Calculated properties

Calculations on the band of the Si-P stretch of PH2 bonded to Si (mixed with the motion of the slab's own bonds; one mode per cell) at the reacting site after the step PH3(g) → PH2* + H* (at the two atoms of one dimer (bare Si and bare Si)) on clean Si0.25Ge0.75(001)-2×1 (A_cell = 2.5 nm²) with rev-vdW-DF2 (remark: the product may have lower forms) yield a bond length averaged over the stretching bonds of 2.287 Å.
Calculations on V_O defect in amorphous In2O3 with r2SCAN (remark: a learned potential made the glass; not checked against measurements; the RPA puts such levels lower in energy; some of its traps are shallow in r2SCAN, and may ionise in a larger cell) yield a standard deviation among samples of the (+2/0) adiabatic transition level, each charge's most stable site of 0.12 eV.
With r2SCAN+rVV10, we obtain for the reaction Al* + 3 F* + H2O(g) → Al vacancy + AlF2(OH)(g) + HF(g) at a top Al atom (originally bonded to 5 F) on α-AlF3(01-12) at its fivefold-coordinated site (A = 1.92 nm² per surface cell) (remark: this method missed its lab check on which materials etch) a ΔE_overall per atom removed of 6.15 eV.
Calculations on the gas-phase silylation reaction CoCl2 + SiHCl3 → Co(SiCl3)Cl + HCl with PBE0-D3(BJ)//ωB97X-D3(BJ) (remark: not checked against measurements; a ground state's spin is unsure) yield a ΔH_rxn at 298 K of 123.7 kJ mol⁻¹.
With HSE06+D3(BJ)//r2SCAN+rVV10, we obtain for one Ta atom adsorbed on the bare (0001) surface of α-Al2O3 (remark: the same calculation in r2SCAN+rVV10 missed its lab check on metal adatoms) an E_ads (vs. isolated atom, negative = bound) of -3.665 eV.
With RPBE on rescaled r2SCAN geometries, we obtain for one F atom captured by the Mo monovacancy in MoN in Pnma, orthorhombic (F adjacent to 2 Mo and 3 N, with off-site displacement of host N) (remark: not checked against measurements) an interstitial F–vacancy binding energy without zero-point correction (positive = attractive) of 2.09 eV and an E_b(F–vacancy) for interstitial F (positive = bound, incl. r²SCAN ZPE) of 2.10 eV.
Calculations on a Si vacancy near the interface of Al2O3 on Si(001) (4.6 Å into the Si from interface 2, the lower (001) face of Si against Al2O3, at a site bonded to 4 Si) with r2SCAN (remark: one site in one model; the same calculation in HSE06 missed its lab check) yield a U_eff = E(q+1) + E(q−1) − 2E(q) at q = +1 of 0.24 eV.
With HSE06, we obtain for manganese at an interstitial site in ordered Mg0.125Zn0.875Se in F-43m, cubic (chemically ordered alloy) (remark: a lower state may be missing; a further charge may be stable; this method missed its lab check) a q_max (stable charge states) of 2 e and a minimum stable charge q_min of 0.00 e.
Calculations on C-doped tetragonal (P42/nmc) Hf0.5Zr0.5O2 with C on 1.56% of anion sites and charge-compensating O vacancies on 1.56% of O sites (fully relaxed, single Hf16Zr16CO62 SQS) with PBEsol (remark: not checked against measurements; the cell is held, and may deform if free) yield a mean high-frequency relative permittivity of 5.51.
With transition-state theory on rev-vdW-DF2//r2SCAN+rVV10, we obtain for the etch step Cl2(g) → Cl (held as an anion, near the surface but with no covalent bond to it) + Cl (on the site's own Si and its neighbour Si), with the surface's Si-Si parted (the first reaction of Cl2 near the Si-Ge back bond of (*Ge)(*Si)(*SiCl)SiCl; Ge in place of one of the site's Si neighbours) on Cl-terminated Si(100)-(2×1) (one Cl per dimer atom) (1.18 nm² slab model) (remark: r2SCAN+rVV10 missed its lab check on barriers; another bond may react more easily) a decadic logarithm of the barrier-crossing frequency per vacant site in s⁻¹ from the gas at 1 Torr and 25 °C of -4.0, a decadic logarithm of the barrier-crossing frequency per vacant site in s⁻¹ from the gas at 1 Torr and 250 °C of -1.2, a decadic logarithm of the barrier-crossing frequency per vacant site in s⁻¹ from the gas at 1 Torr and 600 °C of 0.4, a log base 10 of the per-second reaction rate constant of the adsorbed species at 25 °C of 3.0 and a log base 10 of the per-second reaction rate constant of the adsorbed species at 250 °C of 6.8.
With HSE06 on r2SCAN geometries, we obtain for an O atom (bonded to 2 In and 2 Zn at 1.95 to 2.18 Å) in non-crystalline In-Zn oxide of metal composition In:Zn = 1:1 (sample 6, generated by quenching, no defect introduced) (remark: such values missed their lab check; a learned potential made the glass) a ¹⁷O NMR quadrupolar coupling parameter C_Q of 2.42 MHz.
With r2SCAN+rVV10//rev-vdW-DF2, we obtain for the reaction Sc(Me-amd)3* + H* → Sc(Me-amd)2* + HMe-amd* on Sc/Si-terminated ScSi(010) (axes c < a < b) (HMe-amd: N,N'-dimethylacetamidine, Me-amd: N,N'-dimethylacetamidinate) (remark: this method puts whole depositions too far uphill) a reaction energy E_rxn, non-interacting separate adsorbates of 0.64 eV.
Calculations on an O atom (in HO2; bonded to H and O; accepting an H bond from O, donating an H bond to O) of the adsorbed product of the step OH* + H2O2 → OOH* + H2O on hydroxylated rutile SnO2(110) slab, 4.7 terminal OH and 4.7 μ-OH per nm² (surface coverage 0.78 nm⁻²) with HSE06 ΔSCF on r2SCAN+rVV10 geometries (remark: not checked against measurements; the product may have lower forms) yield a ΔE_B(O 1s) relative to gas-phase H2O2 (O bonded to H and O) of -2.37 eV.
With r2SCAN+rVV10//rev-vdW-DF2, we obtain for Ru(acac)3* + O* → Ru(acac)2* + CH3C(O)2CHC(CH3)O* on Ru(10-11) (acac: acetylacetonate) (remark: the same calculation in rev-vdW-DF2 missed its lab check; close to its periodic image, so may depend on the cell's size; the saddle is only one stage's, and another may be higher; the barrier may be far too high, as the path may not begin at the reactant's lowest pose; DFT didn't follow the whole path) an energy barrier measured from the isolated adsorbed reactants of 2.13 eV.
With r2SCAN+rVV10 on r2SCAN geometries, we obtain for the recoil ejection of F from the surface of initially adsorbate-free Cu(111) slab with F added at an areal density of 6.1 nm⁻² (0.66 nm² slab at 0 K, outermost F launched along the outward normal, 3 bonds to substrate Cu) (remark: the same calculation in r2SCAN missed its lab check on differences between elements' cohesive energies) a ΔE for removal of neutral F to infinity (all atoms frozen) of 4.11 eV.
With r2SCAN, we obtain for diffusion of the O self-interstitial along the Σ13 (510)[001] symmetric tilt grain boundary in rock-salt MgO (charge state -2) (remark: this method missed its lab check; no finite-size charge correction; a carrier is delocalized, so it depends on the cell's size; not relaxed in its magnetic state; may depend on the cell's width) an E_m along [1-50] of 5.49 eV and a migration barrier along the easiest direction, referenced to bulk of 0.15 eV.
Calculations on the polar Pca2₁ phase of ZrO2 with 6.25 cat.% Sc and Cl on 3.12% of anion sites (zero pressure, single Zr30Sc2O62Cl2 SQS realization, uniform (no nucleation or domain walls) switching via Pbcm with through-plane O displacement past the cations) with HSE06 on r2SCAN+rVV10 geometries yield a theoretical band gap (at the transition state) of 5.34 eV.
Calculations on gaseous TaFCl (name: chlorofluorotantalum) with binary-encounter-Bethe (BEB) theory on G0W0 levels//ωB97X-D3(BJ) (remark: not checked against measurements; a ground state's spin is unsure) yield a Maxwell-averaged electron ionisation rate coefficient ⟨σv⟩ at T_e = 2 eV of 5.6e-16 m³/s, a Maxwell-averaged electron ionisation rate coefficient ⟨σv⟩ at T_e = 3 eV of 3.5e-15 m³/s, a Maxwell-averaged electron ionisation rate coefficient ⟨σv⟩ at T_e = 5 eV of 1.8e-14 m³/s and a Maxwell-averaged electron ionisation rate coefficient ⟨σv⟩ at T_e = 10 eV of 8e-14 m³/s.
Calculations on a surface Ta atom (bonded to 2 H and 10 Ta, and to 2 Si of the adsorbate; 0.1 Å above the adsorbate-free surface's top heavy atom) beside reacted Si2H6 (split into H2Si2 (on Ta) and 4 × H (on Ta)) on clean (110) surface of tantalum (surface coverage 0.81 nm⁻²) with PBEsol ΔSCF on r2SCAN+rVV10 geometries (remark: its lab check passed, but had no case like this; other products may be lower) yield a Ta 4f7/2 binding energy (referenced to the Fermi level, calibrated to one measured line) of 22.05 eV and an E_B(Ta 4f7/2) − E_B(substrate Ta 4f7/2) of 0.48 eV.
Calculations on Si impurity replacing Hf at the 180° DW on (010) in the polar o-phase (Pca2_1) of Hf0.5Zr0.5O2 (with the tetragonal pattern reversed and the polar layers in register, which is locally Pbca, cations ordered in planes that alternate along c, at +1% biaxial strain across the polar axis, charge 0, defect at (0, 0, 0) of the non-polar parent's cell, one defect per 53 Å² of wall, wall moving with oxygen crossing the cation plane) with r2SCAN on r2SCAN+rVV10 geometries (remark: not checked against measurements) yield a ΔE‡ for motion of the undefected domain wall, same area of wall of 0.820 eV.
With ωB97X-D3(BJ), we obtain for the gas-phase abstraction Ni(EtCp)2 + OH → Ni(cyclo[C(CH2CH2)CHCHCHCH])(EtCp) + H2O a bond length r(C–H) (reactant 1, reacting bond) of 1.10 Å, a Mayer bond order of the reacting C-H bond in the first reactant of 0.97, a q_Hirshfeld(Ni) in the first reactant of 0.22 e and a q(C) at the reaction center of reactant 1 (Hirshfeld) of -0.12 e.
Calculations on one chlorine atom introduced into the amorphous Ta50N32O18 structure (one cell, most stable site, distances to neighboring Ta atoms 2.47, 2.55, 2.75 and 2.77 Å, without ZPE correction) with r2SCAN (remark: not checked against measurements; a cell of the glass isn't fully settled; a most stable site has a host atom moved to another place, and a lower one may have been missed; a learned potential made the glass) yield an energy of solution per solute atom at the most favorable site with respect to gas-phase Cl2 of -1.68 eV.
Calculations on Zr on Mo's site in amorphous MoN (mean over sites) with RPBE on r2SCAN geometries (remark: not checked against measurements; a learned potential made the glass; the glass settled further at some sites; sites were chosen for an easy hop of the host's atom) yield a ΔE‡ for the hop into a neighboring Mo vacancy of 0.66 eV.
With r2SCAN, we obtain for single layer SnSiSe2 of SnS type (upper: Si and Se, lower: Sn and Se) (uniform switching path, fixed lattice constants) (remark: not checked against measurements; the gap closes away from the polar form, so it's sensitive to the k-mesh) an activation barrier for polarization switching of 725.51 meV per 4-atom cell.
Calculations on an O atom (neighbours Zn at 1.90 Å (which has 4 O), In at 2.10 Å (5 O), In at 2.15 Å (6 O)) in amorphous In-Zn oxide (In:Zn = 2:1) (defect-free, quenched sample 2, 1 eV broadening, energy scale calibrated to ZnO's measured peak) with r2SCAN with half a core hole (remark: not checked against measurements; a learned potential made the glass) yield a X-ray absorption cross-section σ at O K-edge peak 1 of 2 of 1.10 Mb and an oxygen K-edge photoabsorption cross section at peak 2 of 2 of 1.00 Mb.
Calculations on interstitial H near the interface of HfO2/SiO2 on Si0.75Ge0.25(001) strained to Si (1.4 Å into the amorphous SiO2 from interface 4, the lower (001) face of Si0.75Ge0.25 against SiO2, bonded to 1 Si at charge +1, bonded to 1 Si at charge -1) with HSE06 (remark: one site in one model; its rebonding leaves an atom further out short of a bond; this method missed its lab check) yield a U_eff = E(q+1) + E(q−1) − 2E(q) at q = 0 of 0.52 eV.
Calculations on the ligand transfer Cl* + HBr → Br* + HCl, which hands Br to a top Hf atom (originally bonded to 4 O and 3 Cl) on chlorinated monoclinic HfO2(-111), with 9.2 Cl per nm² (1.31 nm² cell) with transition-state theory on r2SCAN+rVV10 (remark: this method missed its lab check on barriers; a lower path may exist; includes the strain of a crowded layer) yield a common logarithm of the reaction frequency per free site in s⁻¹ at 150 °C, gas supplied at 1 Torr of -13.4, a common logarithm of the reaction frequency per free site in s⁻¹ at 250 °C, gas supplied at 1 Torr of -10.4, a common logarithm of the reaction frequency per free site in s⁻¹ at 350 °C, gas supplied at 1 Torr of -8.4, a log10 of the kinetic constant in s⁻¹ for the adsorbed molecule passing over the barrier at 150 °C of -6.2, a log10 of the kinetic constant in s⁻¹ for the adsorbed molecule passing over the barrier at 250 °C of -2.9 and a log10 of the kinetic constant in s⁻¹ for the adsorbed molecule passing over the barrier at 350 °C of -0.6.
With r2SCAN, we obtain for a Zn atom (bonded to 4 O; 3.26 Å from the defect) at an O vacancy with one H 2.1 Å away (charge -1; as H on metal; the missing O was bonded to 3 Ga; the metals nearest to the vacant site are Ga at 1.5 Å, Ga at 1.6 Å, Ga at 2.1 Å, Ga at 3.2 Å and Zn at 3.3 Å) in non-crystalline Ga-Zn oxide of metal composition Ga:Zn = 5:1 (remark: not checked against measurements; a learned potential made the glass; metals trap two of the electrons; without the cell's charged background, about 0.2 eV higher per unit of positive charge; with the core hole its sign may differ) a Zn 1s binding energy shift in the initial-state approximation, relative to the Zn mean in the pristine film of -0.05 eV and an initial-state contribution to the Zn 1s binding energy shift, referenced to the same atom with no defect present of -0.20 eV.
Calculations on the reaction Si3H8* → SiH3SiH2* + SiH3* on Si-terminated HfSi(210) (axes b < c < a) with r2SCAN+rVV10//rev-vdW-DF2 (remark: not checked against measurements; an adsorbate has partly split) yield a reaction energy E_rxn, non-interacting separate adsorbates of -0.70 eV.
With r2SCAN+rVV10, we obtain for antipolar orthorhombic (Pbca) HfO2 with Gd on 6.25% of the cation sites and compensating vacancies on 1.56% of the O sites (clamped to the polar phase's (111) plane at 0% biaxial strain, in its own lowest orientation, one quasi-random Hf30Gd2O63 cell) (remark: not checked against measurements) an energy relative to the polar orthorhombic Pca2_1 film of -15.2 meV per formula unit.
Calculations on the band of the bend of GeH bonded to three Ge (10 modes per cell) at the reacting site before the step Ge-H* + SiMe3(NMe2) → Ge-SiMe3* + HNMe2 on Ge(111) slab with a single H atom adsorbed on every top-layer atom (A_cell = 1.2 nm²) with rev-vdW-DF2 (remark: not checked against measurements) yield an IR intensity per cell from the dynamic dipole normal to the surface of 0.0 km/mol.
With RPBE//rev-vdW-DF2, we obtain for the SiHCl3* → SiCl3* + H* step on CsCl-type RuSi(110) with Ru/Si termination and a CO precoverage of 6.2 nm⁻² (lateral cell area: 0.97 nm²) (remark: DFT didn't follow the whole path) a transition-state energy referenced to the vapor-phase reactant of 1.30 eV.